First-principles data

m-ZrO2, vacancy on the oxygen sublattice adjacent to a vacancy on the oxygen sublattice, charge -1, spin 1/2, on the O site with 4 Zr at a mean 2.21 Å and the O site with 4 Zr at a mean 2.21 Å, about Ci symmetry, nucleus: Zr with 5 O at 2.06 to 2.26 Å, with the most spin, mean of 2 alike
functional: DD-PBE0 on HSE06 geometries
remark: not checked against measurements; the sign means little, as η is near 1
quadrupole interaction constant eQV_zz/h for zirconium-91: -24.1 MHz